Formula  Space group  System  Method  off-centre shift of hydrogen relative to the lattice site [Å]
BN  F-43m  H on N's site, neutral, H relaxed off the site  DFT-r2SCAN  0.68